Task: estimate the r²SCAN+rVV10 result for the reaction Mg-O + H2O → Mg-OH + H-O of one molecule with one Mg-O bond in a-CaMgSi2O6 (at one 2.1 Å bond picked for a low transition state, with the attacked Mg bonded to 4 O, and the leaving O to 1 Si, 1 Mg and 2 Ca at angles of 92°, 97° and 110° to the bond, before the molecule comes) (remark: a learned potential made the glass).
Answer: partial charge of the attacked magnesium from Bader analysis 1.69 e and net Bader charge on the departing O -1.61 e

Q: What does r²SCAN+rVV10 give for the reaction Mg-O + H2O → Mg-OH + H-O of one molecule with one Mg-O bond in a-MgAl2O4 (at one 2.08 Å bond picked as typical, with the attacked Mg bonded to 5 O, and the leaving O to 1 Al and 3 Mg at angles of 89°, 109° and 128° to the bond, at the transition state) (remark: a learned potential made the glass; other bonds change too)?
A: The partial charge of the attacked magnesium from Bader analysis is 1.67 e, the net Bader charge on the departing O is -1.55 e, the net atomic charge of the molecule's O from Bader analysis is -1.45 e and the Bader charge q(H) of the transferred atom is 0.61 e.